First-principles data

formula	space group	theory	remark	energy of mixing from Hf2MnCo3 and Hf2MnFe3 in the R-3m structure [meV/atom]
Co3Fe3Hf4Mn2	No. 2	BEEF-vdW	doubtful: it includes the strain energy of another functional's geometry	20.10